{"compound": "tetragonal P42/nmc HfO2 with Sn substituting 37.5% of the cations", "system": "unstressed, disorder represented by a single Hf20Sn12O64 quasirandom cell", "method": "DFT-PBEsol", "remark": "not checked against measurements; the tetragonal cell is distorted, and is tetragonal only on average", "tr(ε∞)/3": 5.08}
{"compound": "hydroxylated α-cristobalite SiO2(101) (single silanols, 4.9 OH/nm²)", "system": "band of the umbrella of CH3 bonded to C (one mode per cell) at the reacting site after the step O-H* + Si(nPr)(OMe)3 → O-Si(nPr)(OMe)2* + MeOH, cell covering 1.6 square nanometres", "method": "r2SCAN+rVV10", "remark": "such values missed their lab check in r2SCAN+rVV10; the product may have lower forms", "vibrational frequency in the harmonic approximation [cm^-1]": 1395}